First-principles data

When ordered Mg₀.₂Cd₀.₈S(112̄0) surface (No. 160) (6.2 Å film) is calculated with HSE06, the IP is 6.53 eV.
We ran HSE06+D3 on a sheet of Ga2SnI6 (R3) (1 layer) and found that its IP is 6.47 eV.
When ordered In₀.₂₅Al₀.₇₅P(010) surface (No. 8) (3.9 Å film) is calculated with mBEEF, the IP is 6.31 eV.
We ran r2SCAN on BeSeTe₃Zn₃(010) surface (No. 8) (10.3 Å film) and found that its IP is 5.58 eV.
When an atomically thin sheet of MoReS₄ (No. 8) (1 layer) is calculated with vdW-DF2, the IP is 5.05 eV.
We ran N12-SX on Cl₂Cs₂F₂Pb(100) surface (No. 139) (4.9 Å film) and found that its IP is 6.21 eV.
We ran LDA on N₃Sc₂Y(100) surface (No. 11) (16.9 Å film) and found that its IP is 3.38 eV.
We ran HSE06 on Ga substituting for B in a sheet of BSe (1 in 32) and found that its IP is 6.19 eV.
We ran LDA on I₄In₂Sr(100) surface (No. 12) (12.2 Å film) and found that its IP is 5.93 eV.
We ran HSE06 on Lu₂O₅Zr(001) surface (No. 63) (16.1 Å film) and found that its IP is 5.50 eV.
When ordered Sr₀.₈Ca₀.₂O(110) surface (No. 87) (22.6 Å film) is calculated with r2SCAN, the IP is 3.52 eV.
When ullmannite-type BiIrTe(001) surface (6.5 Å film) is calculated with HSE12, the IP is 5.10 eV.
When the (110) surface of CaCuBi (F-43m) (7.0 Å film) is calculated with PBEsol, the IP is 3.92 eV.
When Na₂PtS₂(010) surface (No. 71) (16.5 Å film) is calculated with r²SCAN+D3(BJ)-ATM, the IP is 4.93 eV.
When Cd₂Mg₂STe₃(010) surface (No. 8) (6.7 Å film) is calculated with HISS, the IP is 6.30 eV.
When Ag₂NaSe₂Tl(112̄0) surface (No. 164) (8.9 Å film) is calculated with MS1, the IP is 4.46 eV.
We ran TASK on GeO₂(100) surface (No. 62) (4.8 Å film) and found that its IP is 7.62 eV.
We ran PBEsol on Al₂GaN₃(100) surface (No. 12) (18.5 Å film) and found that its IP is 4.73 eV.
We ran r²SCAN+D3(BJ)-ATM on an atomically thin sheet of O₃Sn₂ and found that its IP is 5.62 eV.
We ran PBEsol on Cl₃Li₆N(112̄0) surface (No. 164) (5.4 Å film) and found that its IP is 3.23 eV.
We ran PBEsol on Se₃Y₂(010) surface (No. 15) (12.0 Å film) and found that its IP is 5.47 eV.
When stannite CdCu₂GeSe₄(100) surface (14.3 Å film) is calculated with r2SCAN, the IP is 5.76 eV.
We ran PBEsol on As replacing P in a sheet of GeP (1 in 18) and found that its IP is 5.77 eV.
When an atomically thin sheet of BiSb₃SeTe₅ (No. 8) (2 layers) is calculated with HSE06@PBE (remark: doubtful), the IP is 4.83 eV.
We ran PBEsol on Cu₂S₃Si(110) surface (No. 36) (16.3 Å film) and found that its IP is 5.38 eV.
When the (100) surface of FrAgS (Cmcm) (10.7 Å film) is calculated with LDA, the IP is 4.39 eV.
We ran vdW-DF2 on NNbO₂Sr(100) surface (No. 108) (11.1 Å film) and found that its IP is 4.89 eV.
We ran N12 on the (11-20) surface of KCdSbCl6 (P312) (10.3 Å film) and found that its IP is 6.94 eV.
When a sheet of Sn2PtS5Se is calculated with EV93 (remark: doubtful), the IP is 5.96 eV.
When a sheet of ZrTeS4 (C2/m) (3 layers) is calculated with HSE06+D3, the IP is 6.20 eV.
When CoCu₂O₂Se₂Sr₂(100) surface (No. 139) (7.8 Å film) is calculated with HSE06 (remark: doubtful), the IP is 4.09 eV.
When an atomically thin sheet of CaCl₂O₄ (No. 68) (1 layer) is calculated with rMS-RPBEl, the IP is 4.73 eV.